First-principles data

r2SCAN+U predicts that monoclinic Rb$_{3}$CuCd$_{2}$F$_{9}$ (No. 12) has a largest spin moment within a sphere of 0.81 μB.
r2SCAN predicts that monoclinic Sr$_{3}$RuC$_{4}$ (No. 12) has an interband ε2 (3 eV) of 5.8 and an interband ε2 (5 eV) of 4.0.
HSE06 gives BaVMoO6 (C2) a sizes of the largest moments within atomic spheres (V) of 0.78 μB.
r2SCAN gives tetragonal Mg$_{3}$Au$_{12}$In (No. 123) a reflectance (450 nm) of 58 %, a reflectance (550 nm) of 63 %, a reflectance (633 nm) of 73 % and a reflectance (650 nm) of 75 %.
r2SCAN + SOC gives rhombohedral Cs$_{2}$Rb$_{2}$ZnP$_{2}$ (No. 166) a valence spin splitting of 0.00 meV, a valence spin splitting coefficient α of 0.00 eV Å, a conduction spin splitting of 0.00 meV and a conduction spin splitting coefficient α of 0.00 eV Å.
r2SCAN+rVV10 predicts that monoclinic La$_{4}$Bi$_{2}$SbN$_{2}$ (No. 12) has an elastic constant (C46) of 5.8 GPa.
r2SCAN shifted to the HSE06 gap gives trigonal LaCu$_{3}$S$_{3}$ (No. 162) a refractive index at long wavelengths of 2.84, an electronic permittivity of 8.08, a refractive index at 589 nm of 3.24, a birefringence at long wavelengths of 0.160, a birefringence at 589 nm of 0.284 and an onset of direct absorption at 1 per μm of 2.55 eV.
r2SCAN+rVV10 shifted to the HSE06 gap gives monoclinic C$_{11}$H$_{13}$NO$_{2}$ (No. 5) a refractive index at long wavelengths of 1.75, an electronic permittivity of 3.05, a refractive index at 589 nm of 1.79, a birefringence at long wavelengths of 0.241, a birefringence at 589 nm of 0.278 and a Abbe number of 25.